When Ti at an interstitial site (Ti$_\text{i}$) in wurtzite GaN (charge +2, spin 1, about C3v symmetry, nucleus: Ga with 4 N at 1.82 to 2.12 Å and 1 Ti at 2.34 Å, 2.34 Å from the atom with the most spin, mean of 3 alike) is calculated with r2SCAN on HSE06 geometries (remark: the isotropic part lacks core polarization; in a test radical the isotropic part was over 25% off the all-electron value), the A$_{iso}$(⁶⁹Ga) is 56.3 MHz and the Ga-69 dipolar hyperfine constant A$_{dip}$ (A∥ = A$_{iso}$ + 2A_dip) is 8.63 MHz.